Calculations on InAl2BN4 in P-42m (uniaxial strain ∥ [001]: +1.2%) with PET-OMAD-S (machine-learned potential) yield a Tr(κ_L)/3 at 300 K of 46.63 W m⁻¹ K⁻¹, a κ_ph(300 K) perpendicular to the c axis of 48.04 W m⁻¹ K⁻¹, a c-axis lattice thermal conductivity at 300 K of 43.83 W m⁻¹ K⁻¹ and an orientation-averaged phonon thermal conductivity at 300 K for isotopically pure material of 47.05 W m⁻¹ K⁻¹.
With PET-MAD-S 1.6 (machine-learned potential), we obtain for CsSrInCl6 in P312 (remark: without LO-TO splitting) a highest-frequency Γ mode without LO–TO splitting of 267 cm-1.
Calculations on V3Zn6Al2Ga in C2/m (-2.25% biaxial strain in the (001) plane, other dimensions held) with PET-OMat-S (machine-learned potential) yield a strain energy of 14.07 meV/atom and a mean in-plane stress σ_∥ (positive = tensile) of -7.484 GPa.
With r2SCAN, we obtain for CuZnInSe3 in Cm a lowest optical phonon frequency at Γ (imaginary shown as negative) of 53.29 cm-1.